Computed values

chalcopyrite CuGaS2
functional: GGA-PBE
enthalpy of formation: -0.58 eV atom⁻¹